* the (21-33) twin boundary in hcp Ru: r2SCAN shortest Ru-Ru distance 2.44 Å